Simulation summary

[DFT-r2SCAN] PdY2Zn16 [R3m]: shear modulus G = 51 GPa, elastic modulus (E) = 130 GPa
[r²SCAN+rVV10] Al2Si2O7 [C2/c]: shear modulus G = 88 GPa, elastic modulus (E) = 221 GPa
[DFT-r2SCAN] Al2Hf3 [P4_2/mnm]: shear modulus G = 76 GPa, elastic modulus (E) = 188 GPa
[DFT-r2SCAN] La4O4S2Se [Amm2]: shear modulus G = 35 GPa, elastic modulus (E) = 93 GPa
[DFT-r2SCAN] Co2Al9 [P21/c]: shear modulus G = 83 GPa, elastic modulus (E) = 201 GPa
[r²SCAN+rVV10] Ni5Se8 [F-43m]: shear modulus G = 29 GPa, elastic modulus (E) = 77 GPa
[r²SCAN+rVV10] ordered CdTe0.2Se0.8 [R3m]: shear modulus G = 14 GPa, elastic modulus (E) = 39 GPa
[DFT-r2SCAN] AsCa2I [R-3m]: shear modulus G = 22 GPa, elastic modulus (E) = 53 GPa
[DFT-r2SCAN] Hf4O [Cmce]: shear modulus G = 84 GPa, elastic modulus (E) = 211 GPa
[DFT-r2SCAN] GeIn2S4 [C2/m]: shear modulus G = 28 GPa, elastic modulus (E) = 73 GPa
[DFT-r2SCAN] AlErO3 [Pnma]: shear modulus G = 129 GPa, elastic modulus (E) = 324 GPa
[r²SCAN+rVV10] La2O7SrW [P2_1/c]: shear modulus G = 56 GPa, elastic modulus (E) = 144 GPa
[r²SCAN+rVV10] HfO4Pb [I4_1/a]: shear modulus G = 53 GPa, elastic modulus (E) = 144 GPa
[DFT-r2SCAN] MnOs [Pmma]: shear modulus G = 115 GPa, elastic modulus (E) = 291 GPa
[r²SCAN+U] MgO6V3 [P1]: shear modulus G = 63 GPa, elastic modulus (E) = 158 GPa
[DFT-r2SCAN] FeSbZr [F-43m]: shear modulus G = 71 GPa, elastic modulus (E) = 176 GPa
[DFT-r2SCAN] K3S3Si [C2/m]: shear modulus G = 15 GPa, elastic modulus (E) = 37 GPa
[r²SCAN+rVV10] LaRhZr [P4/nmm]: shear modulus G = 21 GPa, elastic modulus (E) = 59 GPa
[DFT-r2SCAN] AlBe3Ta2 [P6_3/mmc]: shear modulus G = 135 GPa, elastic modulus (E) = 321 GPa
[r²SCAN+U] BiMnVO5 [P-1]: shear modulus G = 30 GPa, elastic modulus (E) = 76 GPa
[DFT-r2SCAN] AuLu2Zn [Fm-3m]: shear modulus G = 41 GPa, elastic modulus (E) = 107 GPa
[DFT-r2SCAN] KLiTe [P4/nmm]: shear modulus G = 13 GPa, elastic modulus (E) = 32 GPa
[DFT-r2SCAN] COs2Zr4 [Fd-3m]: shear modulus G = 85 GPa, elastic modulus (E) = 222 GPa
[r²SCAN+rVV10] Ag3Sb4Te8 [R-3m]: shear modulus G = 21 GPa, elastic modulus (E) = 56 GPa
[DFT-r2SCAN] LaMgPdSi2 [I-4m2]: shear modulus G = 64 GPa, elastic modulus (E) = 158 GPa
[DFT-r2SCAN] Ca4O9Sb2 [P-3c1]: shear modulus G = 56 GPa, elastic modulus (E) = 146 GPa
[DFT-r2SCAN] Mo3O12Y2 [C2/c]: shear modulus G = 34 GPa, elastic modulus (E) = 90 GPa
[DFT-r2SCAN] C4N3Zr8 [C2/m]: shear modulus G = 153 GPa, elastic modulus (E) = 373 GPa
[DFT-r2SCAN] AlCa2F9Pb [P-1]: shear modulus G = 32 GPa, elastic modulus (E) = 82 GPa
[DFT-r2SCAN] GeRh5V2 [Cmmm]: shear modulus G = 111 GPa, elastic modulus (E) = 288 GPa
[r²SCAN+rVV10] AuRhTe4 [C2/m]: shear modulus G = 28 GPa, elastic modulus (E) = 71 GPa
[DFT-PBEsol] Nd2CoGe2 [C2/m]: shear modulus G = 44 GPa, elastic modulus (E) = 114 GPa